DFT results

According to PBEsol, a (100) slab of MgPbO2 (P4/nmm) (6.0-Å-thick slab) has an average nearest-neighbor distance of 2.120 Å, a film thickness t from the outermost nuclear positions of 3.970 Å and a shortest interatomic contact of 1.987 Å. According to r2SCAN+D3(BJ), ordered Hf0.5Zr0.25Ti0.25S2 (P2/m) has a computed E_gap of 0.7 eV. At the PBE level, Cu3NbSeS3 (R3m) shows an average electronic part of the relative permittivity of 6.619 and a directionally averaged long-wavelength refractive index of 2.573. According to PET-OMat-S (machine-learned potential), a (100) slab of Ir2Co (Immm) (4.0-Å-thick slab) has a surface energy γ of 2.7 J/m². According to MACE-MPA-0 (machine-learned potential), the (11-20) surface of CrCdSTe (P3m1) (7.6 Å film) has a surface energy γ of 0.2 J/m². At the HSEsol level, w-BN shows a computed E_gap of 6.4 eV. In experiments on BN (h-BN, P63/mmc), the band gap is 6.1 eV. At the PBE level, a (010) slab of ordered Ge0.5Si0.5O2 (P2_1/c) (8.6-Å-thick slab) shows a computed E_gap of 3.0 eV. According to PBEsol, a two-dimensional (2D) nanosheet of GeSb2Te4 (remark: doubtful) has an ionization energy of 5.2 eV. According to PBE, a (110) slab of D03 Cu3Al (8.3-Å-thick slab) has an average DOS within approximately ±0.2 eV of the Fermi level of 0.355 states/eV per atom. According to PBEsol, Ge4InBiSb2Te10 (Pm) (remark: doubtful: it includes the strain energy of another functional's geometry) has an energy relative to the composition-weighted average of Ge2BiSbTe5 and Ge2InSbTe5 in their Cm forms of 1.311 meV per atom. At the PBEsol level, a (11-20) slab of ordered Hf0.5Zr0.5N (P-6m2) (9.5-Å-thick slab) shows an average DOS within approximately ±0.2 eV of the Fermi level of 0.511 states/eV per atom. At the MACE-MPA-0 (machine-learned potential) level, NiCuSe2S2 (P2/m) shows a V/N of 18 A^3/atom. At the LDA level, ScGa2AlO6 (Cm) shows a V/N of 10 A^3/atom. According to PBEsol, a neutral Zn-on-Mg antisite (site 1 of 2) in Mg3ZnO4 (C2/m) (32-atom cell, from the pure elements) has an E_form of 2.9 eV. According to SevenNet-l3i5 (machine-learned potential), a neutral F vacancy defect (next to 3 Ca and 1 Cd) in CaCdF4 (R-3m) (24-atom supercell, referenced to the pure elements) has an E_form of 5.2 eV. At the revTPSS level, a Ga substitutional on Al (site 2 of 3) in WAl5 (P6_322) (1 out of 30) (remark: doubtful: it includes the strain energy of another functional's geometry) shows a substitutional energy of 0.1 eV. According to PBE, a (111) slab of diamond cubic Si (9.4-Å-thick slab passivated with hydrogen) has an ionization energy of 4.9 eV. At the MACE-MPA-0 (machine-learned potential) level, CoNi2Cu (Pmm2) shows a V/N of 11 A^3/atom. According to PET-OMAD-S (machine-learned potential), the (100) surface of Pd2PtCo3O6 (C2/m) (14.7 Å film) has a surface energy γ of 1.9 J/m². According to LDA, the (111) surface of Co (Fm-3m) (4.1 Å film) has a magnetic moment per atom of 1.7 Bohr magnetons per atom. According to PBE+D3(BJ), a Re substitutional on Ta in TaMoS4 (P-3m1) (1 out of 6) has an a-axis lattice constant of 3.208 Å, a lattice constant c of 24.01 Å, an average bond length at the dopant site (6 nearest neighbors) of 2.397 Å and a relative change in volume per atom of -1.336 %. According to PBEsol, CuPt-ordered InAs0.5Sb0.5 has an a-axis lattice constant of 4.458 Å and a lattice constant c of 21.87 Å. At the PBEsol level, a (11-20) slab of ordered In0.6Ga0.4P0.6As0.4 (R3m) (4.1-Å-thick slab) shows an average nearest-neighbor distance of 2.408 Å, a film thickness t from the outermost nuclear positions of 2.933 Å and a shortest interatomic contact of 2.287 Å. According to PBE, YAg3AuIn (R3m) (remark: doubtful: it includes the strain energy of another functional's geometry) has an energy relative to the composition-weighted average of YAg4In and YAu4In in their F-43m forms of -22.52 meV per atom. At the PBE level, CdScInSe4 (P222) (remark: doubtful) shows an average electronic part of the relative permittivity of 6.651 and a directionally averaged long-wavelength refractive index of 2.579. At the r2SCAN level, a two-dimensional (2D) nanosheet of MoSeTe (Cm) (2-layer-thick film) shows an electron band mass of 0.55 m0. According to PBEsol, Te5Se (P1) has an average distance d_avg from Se to the 2 nearest atoms of 2.710 Å. At the LDA level, a N substitutional on O (site 3 of 6) in La3YO6 (P3m1) (1 out of 18) shows an a-axis lattice constant of 3.828 Å, a lattice constant c of 11.81 Å, an average bond length at the dopant site (6 nearest neighbors) of 2.690 Å and a relative change in volume per atom of 0.574 %. According to PBE, InSc2GaAl2N6 (Cm) has a harmonic average of the effective mass of holes over crystal directions of 2.027 m0 and an energy relative to the composition-weighted average of InGa3Al2N6 and InSc3Al2N6 in their Cm forms of 21.09 meV per atom. At the MACE-MPA-0 (machine-learned potential) level, a (10-10) slab of TiTaC2 (R-3m) (4.5-Å-thick slab) shows a surface energy γ of 3.7 J/m². According to rev-vdW-DF2, a (110) slab of Ti (Fm-3m) (5.7-Å-thick slab) has an average DOS within approximately ±0.2 eV of the Fermi level of 1.785 states/eV per atom. According to PBE, the (010) surface of CoCuAl2 (Pmc21) (10.2 Å film) has an average DOS within approximately ±0.2 eV of the Fermi level of 0.599 states/eV per atom.